{"formula": "Ca5Sb4", "sg": "Cmce, orthorhombic", "xc": "r2SCAN+rVV10", "volume [Å³ per atom]": 30.2}
{"formula": "TaAgTl2S4", "sg": "P2_1/c, monoclinic", "xc": "r2SCAN+rVV10", "distance to the next valence band [eV]": 0.00}
{"formula": "Rb2NbTe2S", "sg": "P-1", "xc": "r2SCAN+rVV10", "volume [Å³ per atom]": 38.6}
{"formula": "Ca3Pt4Zn4", "sg": "Immm", "xc": "DFT-r2SCAN", "energy of formation [eV per atom]": -0.80}
{"formula": "Y2Ru3Zn", "sg": "R-3m", "xc": "DFT-r2SCAN", "mean Bader charge (Y) [e]": 1.57, "mean Bader charge (Ru) [e]": -0.96, "mean Bader charge (Zn) [e]": -0.24}
{"formula": "Sr2Ca2Zn3Si5", "sg": "P-6m2", "xc": "DFT-r2SCAN", "theoretical band gap [eV]": 0.00}
{"formula": "ZnAsF5", "sg": "C2/c, monoclinic", "xc": "DFT-r2SCAN", "theoretical band gap [eV]": 5.29}
{"formula": "Al2InPt8", "sg": "C2/m, monoclinic", "xc": "DFT-r2SCAN", "field gradient Vzz (In) [×10²¹ V/m²]": -11.5, "field gradient's asymmetry (In)": 0.04, "quadrupole coupling size (In) [MHz]": 214, "highest NQR line (In) [MHz]": 35.6, "field gradient Vzz (Al) [×10²¹ V/m²]": -1.52, "field gradient's asymmetry (Al)": 0.60}